{"formula": "Cd6S4SeTe", "sg": "P1", "case": "Ga substituting for Cd (next to 3 S and 1 Se), 1 in 24", "xc": "DFT (r2SCAN)", "energy of substitution [eV]": 1.06}
{"formula": "hexagonal BaPt3Cu2", "sg": "P6/mmm", "case": "Cu_{Pt}× center, 36-atom supercell, referenced to the pure elements", "xc": "DFT (r2SCAN)", "defect formation enthalpy ΔHf [eV]": 0.74}
{"formula": "tetragonal zinc gallium sulfide", "sg": "P-42m", "case": "P_{S} center, on 1 of 16 sublattice sites", "xc": "DFT-PBEsol", "energy of substitution [eV]": 2.03}
{"formula": "cubic Ta12Sn3Au", "sg": "Fm-3", "xc": "hybrid DFT (HSE06)", "average volume per atom [Å³ per atom]": 18.3}
{"formula": "Mg2SSe", "sg": "Pmmn", "case": "(100) surface, 5.6 Å film", "xc": "DFT-PBEsol", "specific surface energy [J/m²]": 1.04}
{"formula": "tetragonal TiCoGe2", "sg": "P4/nmm", "case": "(100) slab, 3.7 Å thick layer", "xc": "hybrid DFT (HSE06)", "calculated bandgap [eV]": 0.00}
{"formula": "trigonal Pb3Se2Te", "sg": "P-3m1", "case": "(11-20) slab, 6.6 Å thick layer", "xc": "DFT (r2SCAN)", "ionization potential [eV]": 4.45}
{"formula": "monoclinic ZnCdHgS3", "sg": "Cc", "xc": "hybrid DFT (HSE06)", "calculated bandgap [eV]": 1.85}